formula & case & method & distance between the C-W neighbours that the load stretches most (at 0% strain) [Å] & maximum void radius (center to nearest nucleus) at 0% strain [Å] \\
\hline
bcc W bicrystal with interstitial C at its Σ3 (111)[1$\bar{1}$0] symmetric tilt boundary & 30-site bicrystal (narrowest width 4.5 Å, GBs 14 Å apart) with one C per 0.17 nm² of GB, stretched normal to the GB plane at 0 K with the lateral cell vectors frozen, strain defined with respect to the clean GB cell's length & r2SCAN meta-GGA & 2.14 & 1.9 \\